Calculated properties

| Formula | System | Theory | Remark | Result |
|---|---|---|---|---|
| electron-induced heterolytic cleavage BFBr$_{2}$ → BFBr⁺ + Br⁻ in the gas phase | - | B2GP-PLYP-D3(BJ)//ωB97X-D3(BJ) | not checked against measurements | minimum energy thermochemically required for the reaction at 0 K 8.68 eV |
| aqueous reaction in which HOCl oxidizes the germanium cluster model GeH(GeH$_{3}$)$_{2}$-H at its Ge–H bond | oxidation by a one-step mechanism, 1 mol dm⁻³ etchant, 3 explicit water molecules added | ωB97M-V/C-PCM//B3LYP-D4 | this method missed its lab check; B3LYP-D4 and ωB97M-V disagree, so the saddle may be misplaced; ωB97M-V's barriers for Ge and SiGe are far above those from measured etch rates | ΔG‡(25 °C, largest rise from reactants or any earlier minimum) 139.3 kJ mol⁻¹; decadic logarithm of the Eyring–Polanyi rate per bond in s⁻¹ at 25 °C with etchant at 1 mol dm⁻³ -11.6 |
| reactant complex (RC) of WCl$_{5}$(g) + SiF(OH)(OSiH$_{3}$)$_{2}$(g) → W(OSiF(OSiH$_{3}$)$_{2}$)Cl$_{4}$(g) + HCl(g) | doublet; second reactant: a molecular model of a silanol beside a fluoride; surface modeled: silica | ωB97X-D3(BJ) | - | relative entropy at 298 K and 1 bar (vs. separated reactants) -213.2 J/(mol K); Hirshfeld fragment charge (first reactant) -0.08 e; total spin population on the atoms of the first reactant 0.98 |
| α-cristobalite SiO2(101) with 4.9 single silanols per nm² | C atom (in a molecule with no bond to the surface; bonded to 2 H, O and C) of intact adsorbed SiMe3(OEt), coverage 0.61 per nm² | r2SCAN on r2SCAN+rVV10 geometries | - | Bader charge on C in the ground state 0.52 e; q$_{Bader}$(C) with the core hole (hole charge included) -0.59 e; number of electrons gained by the adsorbate on core-hole formation from Bader analysis, which overestimates the charge transfer 0.05 |
| β-Si$_{3}$N$_{4}$(0001) surface terminated with 6.0 NH$_{2}$ and 6.0 NH per nm² | band of the Si-N stretch of NH2 bonded to Si (mixed with the motion of the slab's own bonds; 2 modes per cell) at the reacting site after the step N-H* + MoCl5 → N-MoCl4* + HCl, in-plane cell area of 1.5 nm² | rev-vdW-DF2 | the product may have lower forms | average interatomic distance in the bonds that stretch 1.724 Å |
| AlN in the NaCl (B1) structure containing 8.33% zinc and 4.17% tantalum on the metal sites | unstressed, disorder represented by a single Al$_{42}$Zn$_{4}$Ta$_{2}$N$_{48}$ quasirandom cell | r2SCAN | the same calculation in r2SCAN+rVV10 missed its lab check | total energy relative to the wurtzite structure 376.3 meV per formula unit |
| a-GaZnO (Ga:Zn = 1:1) | Ga atom (bonded to 4 O; 3.80 Å from the defect) at an O vacancy (charge 0; the missing O was bonded to 1 Ga and 3 Zn; nearest metals Ga at 1.6 Å, Zn at 1.8 Å, Zn at 2.5 Å, Zn at 2.7 Å and Ga at 3.6 Å) | r2SCAN | not checked against measurements; a learned potential made the glass; with the core hole its sign may differ | ΔE$_{B}$(Ga 1s, initial state) with respect to the pristine-film Ga average -0.15 eV; initial-state contribution to the Ga 1s binding energy shift, referenced to the same atom with no defect present -0.01 eV |
| gaseous IrS | name: iridium monosulfide | binary-encounter-Bethe (BEB) theory on Hartree-Fock orbitals with an ωB97M-V threshold | not checked against measurements; Hartree-Fock's electronic state may differ from DFT's | 10 eV total electron ionisation (EI) cross-section 0.152 Å²; 12 eV total electron ionisation (EI) cross-section 1.09 Å²; 15 eV total electron ionisation (EI) cross-section 2.62 Å²; 20 eV total electron ionisation (EI) cross-section 4.96 Å²; 30 eV total electron ionisation (EI) cross-section 7.69 Å²; 50 eV total electron ionisation (EI) cross-section 9.53 Å² |
| layered hexagonal GaN co-doped with 12.5 cat% Zn and 4.17 cat% Mo, held flat | unstressed, disorder represented by a single Ga$_{40}$Zn$_{6}$Mo$_{2}$N$_{48}$ quasirandom cell | r2SCAN+rVV10 | - | CN_eff(Ga) 3.6; mean bond distance of Ga to its bonded neighbours 1.942 Å; CN_eff(Zn) 3.5; mean bond distance of Zn to its bonded neighbours 2.001 Å; CN_eff(Mo) 3.6; mean bond distance of Mo to its bonded neighbours 1.875 Å |
| a-InZnO (In:Zn = 1:1) | H atom (neighbours Zn at 1.76 Å (which has 4 O), Zn at 1.85 Å (4 O); nearest O at 2.41 and 2.43 Å) with the most spin in its sphere at interstitial H (charge 0; as H on metal; nearest metals Zn at 1.8 Å, Zn at 1.8 Å, In at 3.6 Å, In at 3.6 Å and Zn at 3.6 Å) | LAK on r2SCAN geometries | a learned potential made the glass; this form is never the stable one in HSE06 | ¹H isotropic hyperfine parameter a 798 MHz; A$_{min}$(¹H) (hyperfine principal value of smallest magnitude) 797 MHz; middle eigenvalue of the ¹H hyperfine matrix (ordered by magnitude) 798 MHz; ¹H HFCC (largest-magnitude principal component) 799 MHz |
| Ru substituting for W in amorphous WSi$_{2}$ | sample mean, one value per site | r2SCAN | a learned potential made the glass | Bader charge of Ru -0.88 e; atomic volume of Ru from Bader analysis 16.9 Å³; Ru magmom 0.0 Bohr magnetons; d$_{min}$(Ru–X), X = any neighbouring atom 2.37 Å |
| otherwise bare Si(001)-2×1 with a single-atomic-layer Ge termination | reaction SiH2Cl* → SiH2* + Cl* (decomposition of an adsorbed fragment; the group's Cl moves to a surface Ge atom that is three or more bonds from its site, and its Si atom bonds to a surface Ge atom that is two bonds from its site) at the two atoms of one dimer (Ge-SiH2Cl and Ge-Cl), A = 2.36 nm² per surface cell | RPBE//r2SCAN+rVV10 | not checked against measurements | E$_{rxn}$ to the product, at the best site located 0.12 eV |